Within transition-state theory with Eckart tunneling on PW6B95-D3(BJ)//ωB97X-D3(BJ), the gas-phase proton-transfer reaction HfF4 + HBr → HfBrF3 + HF (remark: the same calculation in ωB97M-V missed its lab check on rates) is found to have a log₁₀ of the second-order rate constant (cm³ molecule⁻¹ s⁻¹) in the infinite-pressure limit at 100 °C of -15.4, a log₁₀ of the second-order rate constant (cm³ molecule⁻¹ s⁻¹) in the infinite-pressure limit at 200 °C of -14.8, a log₁₀ of the second-order rate constant (cm³ molecule⁻¹ s⁻¹) in the infinite-pressure limit at 300 °C of -14.4 and a log₁₀ of the second-order rate constant (cm³ molecule⁻¹ s⁻¹) in the infinite-pressure limit at 400 °C of -14.1. the gas-phase reaction Ru(cymene) + C6H5OH → RuH(OC6H5)(cymene) (second reactant: a molecular model of a phenolic hydroxyl; surface modeled: an oxidised carbon mask, or a resist; cymene: p-cymene) was studied in ωB97X-D3(BJ) (remark: the new group bends back onto the metal, which a surface may not allow), where its r_H–O (broken bond, product geometry) equals 2.51 Å, its product Mayer bond order for the broken hydrogen–oxygen bond equals 0.00, its new Ru–H bond length in the product equals 1.59 Å, its Mayer bond order of the product's new ruthenium–hydrogen bond equals 0.90, its new Ru–O bond length in the product equals 2.13 Å and its Mayer bond order of the product's new ruthenium–oxygen bond equals 0.55. Within r2SCAN+rVV10, the reaction S-S + H2O → S-OH + H-S of one molecule with one S-S bond in vitreous GeS2 (at one 2.06 Å bond picked for a low transition state, with the attacked S bonded to 1 S and 1 Ge, and the leaving S to 1 S and 1 Ge at an angle of 106° to the bond) (remark: this method missed its lab check on reaction energies; a learned potential made the glass) is found to have a Gibbs free energy of reaction at 25 °C with each gas at 1 bar of 1.23 eV, a Gibbs free energy of reaction at 400 °C with each gas at 1 bar of 1.83 eV and a Gibbs free energy of reaction at 900 °C with each gas at 1 bar of 2.57 eV. Within transition-state theory on rev-vdW-DF2 with r2SCAN+rVV10's prefactor, an individual Sn atom on an uncovered AlN(10-10) substrate (remark: the same calculation in r2SCAN+rVV10 missed its lab check on barriers; assumes that the spin changes freely along the path) is found to have a single-path hopping rate in the second most favourable direction at 25 °C of 6.9e-12 s⁻¹, a single-path hopping rate in the second most favourable direction at 100 °C of 4.7e-07 s⁻¹, a single-path hopping rate in the second most favourable direction at 250 °C of 0.15 s⁻¹ and a single-path hopping rate in the second most favourable direction at 400 °C of 170 s⁻¹. a bilayer of BiTeI (Te-Bi-I from the bottom) on BiTeI (I-Bi-Te from the bottom) in AcB BcA stacking (sites lettered from the bottom, anions in capitals) was studied in r2SCAN+rVV10 (remark: not checked against measurements), where its energy relative to AcB CaB stacking equals 112.84 meV per unit cell and its interlayer gap Δz between the interfacial atomic planes equals 4.116 Å. Within rev-vdW-DF2, Nb3 cluster on defective freestanding 1L-MoS2, with 1 of every 16 top-face S atoms missing (lowest form found, unreacted with the surface) (remark: the same calculation in r2SCAN+rVV10 missed its lab check; rests on an intact structure that is metastable against reacting with the surface; the program warned about an electronic state; the flat form isn't level) is found to have a cluster binding energy per atom with respect to atoms in vacuum (> 0 if bound) of 5.37 eV. Within harmonic transition-state theory on rev-vdW-DF2, the reaction TiI4* + H* → TiI3* + HI* on Al-terminated γ-TiAl(110) precovered with 8.8 H per nm² (1.37 nm² cell) (remark: this method missed its lab check on clean surfaces' barriers; the barrier may be too high, as the path starts above the reactants' lowest state; the layer rearranges into a higher form than its reference, and a lower one may exist; the path's real top is probably higher; only an estimate, as no saddle converged; may be too fast, as any rise to the separated fragments isn't counted) is found to have a lg(k_f/s⁻¹) at 200 °C, site-normalised, unit coverages of -13.9, a lg(k_f/s⁻¹) at 300 °C, site-normalised, unit coverages of -9.1 and a lg(k_f/s⁻¹) at 400 °C, site-normalised, unit coverages of -5.7. Within harmonic transition-state theory on rev-vdW-DF2, *Ru(CH2CHCH2)2 + *O → *Ru(CH2CHCH2) + *CH2CHCH2O on Ru(0001) (remark: this method missed its lab check on barriers; the saddle is only one stage's, and another may be higher; a lower path, on which other bonds change too, may exist; the barrier may be far too high, as the path may not begin at the reactant's lowest pose; DFT didn't follow the whole path) is found to have a lg(k_f/s⁻¹) at 200 °C, site-normalised, unit coverages of -13.1, a lg(k_f/s⁻¹) at 300 °C, site-normalised, unit coverages of -8.3, a lg(k_f/s⁻¹) at 400 °C, site-normalised, unit coverages of -5.0 and a log10 of the site-normalized backward rate constant in s⁻¹ at unit coverages, 300 °C of -0.7.